Simulation summary

Task: estimate the PBE result for the Ta(Hf) defect in HfTi3 (P4/mmm) (1/8 substitution).
Answer: a 2.993 Å, c 8.283 Å, average distance from the dopant site to its 12 nearest neighbors 2.989 Å and lattice volume change on a per-atom basis -0.731 %